Calculated properties

Compound  Functional  Result
carbon diffusion step along S-Si⁴⁺-O (S replacing O, around 6, 128° and 138° Si-O-Si angles) in model A of the -0.1%-strained Si(110)–SiO₂ boundary  HSE06  formation energy relative to the atom in crystalline Si 3.35 eV; energy change in the hop 1.26 eV
oxygen on a monolayer of Os on Ag on Nb(110)  PET-MAD (a learned potential)  O adsorption energy at 1/4 ML -6.72 eV; O adsorption energy from 1/4 to 1/2 ML -3.31 eV; O adsorption energy from 1/2 to 1 ML -3.04 eV; upright O vibration at 1/4 ML 324 cm⁻¹
As migration along the Si⁰-Si¹⁺-O path at the Si(111)/SiO₂ interface (model A, entry 34: Si-Si bond length 2.35 Å, Si-O-Si bond angle 139°) under +5.0% strain  PET-MAD (a learned potential)  formation energy relative to the atom in crystalline Si 1.03 eV; energy change in the hop 1.78 eV
Ga for Si in plane 2 (site 4, with 1 Ti and 4 Si as neighbours) at a contact of amorphous Ti0.50Si0.50 on Si, sample 19  a tunnelling model on HSE06 + SOC  log10 of the contact resistivity in Ω cm² -9.05
a-Ti₀.₃₃Si₀.₆₇/Si (contact sample 2, dopant: As_Si, plane 2, site 1, NN: 4 Si)  r²SCAN (VASP, relaxed)  segregation energy from the bulk -0.869 eV; shift of the electron barrier -0.255 eV; volume added by the dopant 0.565 Å³
H₃Si–Br bond activation via AlH insertion  OrbMol (a learned potential, on PBE0 structures)  binding energy of the complex 8.23 kJ/mol; insertion barrier 43.36 kJ/mol; reaction energy -174.88 kJ/mol
O₂ on -2%-strained Nb(110) at an oxygen coverage of 1/2 ML  HSE06 (our DFT code, layers: 4)  O2 dissociation barrier 0.07 eV; O2 dissociative adsorption energy -8.27 eV; work function before O2 arrives 5.08 eV
O* on the Pt(111)-supported Os monolayer with +8.95% applied strain  the mean of r²SCAN and BEEF-vdW  O adsorption energy at 1/4 ML -3.41 eV; O adsorption energy from 1/4 to 1/2 ML -3.89 eV; O adsorption energy from 1/2 to 1 ML -1.36 eV; upright O vibration at 1/4 ML 361 cm⁻¹; energy of swapping the top two layers under oxygen 0.26 eV/atom
N hopping along O-Si⁴⁺-O at a Si(111)/SiO2 interface, model A (around 40: Si-O-Si 162° and 120°)  PET-MAD (a learned potential)  energy change in the hop 0.875 eV; migration barrier 2.22 eV
Σ5(210) grain boundary in molybdenum with oxygen segregated to interstitial site 1  PET-MAD (a learned potential)  segregation energy per defect -2.89 eV; excess volume 0.528 Å
Si hopping along Si⁰-Ge(for Si²⁺)-O at a Si(110)/SiO2 interface, model D (entry 25: Si-Si 2.35 Å, Si-O-Si 134°)  HSE06 (VASP, on a learned potential's structure)  formation energy relative to the atom in crystalline Si 2.55 eV; energy change in the hop 0.101 eV
Tl atom moving along O-Si⁴⁺-O around site no. 12 (Si-O-Si bridges of 131° and 129°) at the interface between Si(110) and SiO₂ in structural model A under a strain of -1.2%  PET-MAD (a learned potential)  formation energy relative to the atom in crystalline Si -2.05 eV; energy change in the hop -0.0369 eV
a Σ27(115) grain boundary in Cu with S in hole 1  PET-MAD (a learned potential)  segregation energy per defect -0.161 eV; excess volume 1.12 Å
oxygen on Ti(0001), after 10 L of O2 at 450 K  kinetic Monte Carlo on PET-MAD (a learned potential)  oxygen coverage 0.66 ML
Si hopping along Si⁰-Sn(for Si¹⁺)-O at a Si(110)/SiO2 interface, model A (entry 28: Si-Si 2.37 Å, Si-O-Si 143°) at -0.1% strain  PET-MAD (a learned potential)  formation energy relative to the atom in crystalline Si 2.46 eV; energy change in the hop 0.170 eV
O/Pd(1 ML)/Pt(111)  the mean of r²SCAN and BEEF-vdW  O adsorption energy at 1/4 ML -1.26 eV; O adsorption energy from 1/4 to 1/2 ML -0.669 eV; O adsorption energy from 1/2 to 1 ML 0.602 eV; change in work function at 1/4 ML 0.60 eV; upright O vibration at 1/4 ML 455 cm⁻¹; energy of swapping the top two layers under oxygen 0.033 eV/atom
atomic oxygen on a +3.6% strained Tc(0001) surface  the mean of r²SCAN and BEEF-vdW  O adsorption energy at 1/4 ML -3.86 eV; O adsorption energy from 1/4 to 1/2 ML -3.54 eV; change in work function at 1/4 ML 0.22 eV; upright O vibration at 1/4 ML 473 cm⁻¹; energy of swapping the top two layers under oxygen 0.00 eV/atom
a (11-23) grain boundary in Ru with S in hole 2 and its roomy atom taken out  LDA (CP2K, on a learned potential's structure, transmission mesh ang: 180)  specific resistance 0.8821 fΩ m²
a-Ti₀.₅₀Si₀.₅₀/Si (contact sample 10, dopant: In_Si, plane 5, site 1, NN: 4 Si)  r²SCAN (VASP, relaxed, force limit: 0.01, spin orbit: False)  segregation energy from the bulk -0.299 eV; shift of the electron barrier 0.926 eV; volume added by the dopant 5.60 Å³
O adsorbed on monolayer Pd on Ru(0001) after exposure to 1000 L of O₂ at 450 K  kinetic Monte Carlo on PET-MAD (a learned potential)  oxygen coverage 0.44 ML
sample 2 of the Ge/amorphous Ni₀.₅₀Ge₀.₅₀ junction with Ge replaced by B at site 11 of the film (neighbour shell of 5 Ni and 2 Ge)  a tunnelling model on HSE06 + SOC  log10 of the contact resistivity in Ω cm² -9.20
Sb-for-Si substitution on the amorphous side of the Ti₀.₅₀(Si,Ge)0.50/Si₀.₅Ge₀.₅ junction (sample 22, site 2, local environment: 5 Ti, 2 Ge, 1 Si)  r²SCAN (VASP, relaxed, spin orbit: False)  segregation energy from the bulk -0.899 eV; shift of the electron barrier -0.0155 eV; volume added by the dopant 5.14 Å³
Sb migration along Si²⁺–O–Si⁴⁺ at a rough Si(001)/SiO₂ interface (across 27, Si–O–Si bond angle 160°)  HSE06 (CP2K, on relaxed structures, mesh: 1)  formation energy relative to the atom in crystalline Si 2.71 eV; migration barrier 0.227 eV
S in a void on the film side of the a-Ti₀.₆₂(Si,Ge)0.38/Si₀.₅Ge₀.₅ interface (sample 3, site 1, coordinated by 2 Ti, 3 Ge and 2 Si)  PET-MAD (a learned potential, unrelaxed)  segregation energy from the bulk 0.749 eV